Calculated properties

r2SCAN+rVV10 run on C10H12N4O5S (space group P1) finished: principal component of the electric field gradient at the sulfur site = -18.9 ×10²¹ V/m², quadrupole asymmetry parameter for sulfur = 0.96, size of the S NMR quadrupolar coupling C_Q = 31.8 MHz, highest NQR transition frequency for S = 18.2 MHz